## diamond cubic silicon (Fd-3m, no. 227), point defect H_i, charge -1, C3v symmetry, atom: the defect's H, with 1 Si as neighbours
r2SCAN results
remark: may depend on the cell's size and k-points
largest principal self-force constant with all other atoms frozen: 4.47 eV/Å²
on-site force constant along the intermediate principal axis (all other atoms fixed): 2.04 eV/Å²
self-force constant along the softest principal axis with the rest of the lattice frozen: 2.04 eV/Å²
harmonic zero-point energy difference (H minus D): 46 meV